DFT results

Crystal & Symmetry & System & Theory & Remark & Substitution energy E$_{sub}$ [eV] \\
\hline
α-NbPd$_{3}$ & - & Ti$_{\mathrm{Pd}}$ (site 2 of 2), on 1 of 27 sublattice sites & GGA-PBEsol & - & 0.71 \\
LaPdNi$_{3}$B & No. 191 & Co$_{\mathrm{Ni}}$, on 1 of 18 sublattice sites & WC & doubtful: it includes the strain energy of another functional's geometry & 0.26 \\
MnAu$_{2}$Ga & No. 225 & Cd$_{\mathrm{Ga}}$, on 1 of 8 sublattice sites & SevenNet-l3i5 (machine-learned potential) & - & 0.16 \\
Hf$_{2}$PdNi$_{3}$Al$_{2}$ & No. 115 & Mn$_{\mathrm{Ni}}$ (site 2 of 3), on 1 of 12 sublattice sites & TM & - & 0.62 \\